compound & functional & remark & result \\
\hline
a-Al2O3–MgO (75.4 mol% Al2O3, 24.6 mol% MgO) & r2SCAN+rVV10 & a learned potential made the glass & material density 3.137 g/cc; Young's modulus (Y) 151 GPa; mean cation coordination number 4.55; avg. bond length 1.835 Å; formation energy -3.19 eV per atom \\
a-Zr0.91Hf0.09O1.24N0.51 & r2SCAN & a learned potential made the glass & ε(0) 26.2 \\
a-Ge11.5As12Sb24Se52.5 (at.%) & a learned potential & - & mass density ρm 4.815 g/cc; number density of atoms 32.94 atoms/nm³; average coordination number 2.701 \\
amorphous Al71Si15Ca14 oxide & r2SCAN+rVV10 & a learned potential made the glass & material density 2.945 g/cc; Young's modulus (Y) 107 GPa; mean cation coordination number 4.61; avg. bond length 1.890 Å; formation energy -3.21 eV per atom \\
a-H37Si63 (density 2.173 g/cm³) & r2SCAN+rVV10 & a learned potential made the glass & Young's modulus (Y) 83.5 GPa; average coordination number 4.01; avg. bond length 2.312 Å; formation energy 0.214 eV per atom; p 6.3 GPa \\
amorphous La53Zr40Ta7 oxide & r2SCAN+rVV10 & a learned potential made the glass & material density 6.090 g/cc; Young's modulus (Y) 101 GPa; mean cation coordination number 6.55; avg. bond length 2.318 Å; formation energy -3.69 eV per atom \\
a-ZnO–In2O3 (75 mol% ZnO, 25 mol% In2O3) & r2SCAN & a learned potential made the glass & ε(0) 13.3 \\
amorphous As5Se95 & r2SCAN with HSE06's shift & a learned potential made the glass; this method failed a lab check: Tauc gap, between like materials & theoretical Eg (Tauc) 1.59 eV \\
a-(Ta2O5)0.325(TiO2)0.411(HfO2)0.265 & r2SCAN with HSE06's shift & a learned potential made the glass & theoretical Eg (Tauc) 4.26 eV; n at 633 nm 2.205 \\
amorphous As19Te52.6Se28.4 & a learned potential & - & mass density ρm 5.142 g/cc; number density of atoms 29.83 atoms/nm³; average coordination number 2.323 \\
amorphous Sn70Si21Ga9 oxide & r2SCAN with HSE06's shift & a learned potential made the glass & n at 633 nm 1.918 \\
a-(Nb2O5)0.093(WO3)0.131(TeO2)0.776 & r2SCAN & a learned potential made the glass & ε(0) 25.4 \\